Computed values

* ordered In₀.₇₅Ga₀.₂₅N (Pm, monoclinic), -1.5% equibiaxial strain in (001): LDA energy difference ΔE with respect to the unstrained lattice 5.627 meV atom⁻¹, mean biaxial stress (tension positive) -3.969 GPa
* face-centered cubic gold, -0.8% [001] uniaxial strain: EAM (force field) energy difference ΔE with respect to the unstrained lattice 0.141 meV atom⁻¹, uniaxial stress σ (positive in tension) -0.314 GPa
* ordered W₀.₅Mo₀.₅Te₂, freestanding sheet, strained +2% along both in-plane axes: optB86b-vdW energy difference ΔE with respect to the unstrained lattice 9.271 meV atom⁻¹, mean in-plane 2D stress (positive = tensile) 2.015 N/m
* Ba2ZnBiSb (Ima2), -1.2% biaxial strain in the (100) plane: PBE energy difference ΔE with respect to the unstrained lattice 2.574 meV atom⁻¹, mean biaxial stress (tension positive) -0.899 GPa
* pseudocubic cadmium indium selenide, -2.4% [100] uniaxial strain: PBE+D3(BJ) energy difference ΔE with respect to the unstrained lattice 1.283 meV atom⁻¹, uniaxial stress σ (positive in tension) -0.516 GPa
* ordered Ba₀.₅Sr₀.₅ZrO₃ (Amm2, orthorhombic), -3% equibiaxial strain in (010): PBE (remark: doubtful) energy difference ΔE with respect to the unstrained lattice 26.77 meV atom⁻¹
* ordered AlP₀.₂As₀.₈ (R3m, rhombohedral), +1% equibiaxial strain in (0001): GFN1-xTB (tight binding) energy difference ΔE with respect to the unstrained lattice 1.791 meV atom⁻¹, mean biaxial stress (tension positive) 1.301 GPa
* ordered BaZr₀.₅Ti₀.₅O₃ (P4/mmm, tetragonal), +2% [110] uniaxial strain: MACE-MPA-0 (machine-learned potential) energy difference ΔE with respect to the unstrained lattice 4.017 meV atom⁻¹, uniaxial stress σ (positive in tension) 4.499 GPa
* wurtzite AlSb (P63mc), +3% shear strain between [1-100] and [0001]: LDA energy difference ΔE with respect to the unstrained lattice 1.890 meV atom⁻¹, shearing stress (τ) 0.708 GPa
* La₃AlC (Pm3̄m, cubic), -1.5% equibiaxial strain in (001): PET-MAD-S 1.6 (machine-learned potential) energy difference ΔE with respect to the unstrained lattice 6.084 meV atom⁻¹, mean biaxial stress (tension positive) -2.402 GPa
* Na₂SrV₄O₁₂ (P4/nbm, tetragonal), +3% [110] uniaxial strain: PBEsol energy difference ΔE with respect to the unstrained lattice 2.267 meV atom⁻¹, uniaxial stress σ (positive in tension) 1.747 GPa
* rocksalt tin selenide (Fm3̄m, cubic), +1.5% equibiaxial strain in (001): LDA energy difference ΔE with respect to the unstrained lattice 4.558 meV atom⁻¹, mean biaxial stress (tension positive) 2.304 GPa